Crystal; Method; Remark; Work function Φ [eV]
Ru(0001) with Cu in a quarter of its top layer; RPBE; the added element's arrangement is assumed; 4.71
W(110) under 1.5% of biaxial compression; RPBE; -; 4.74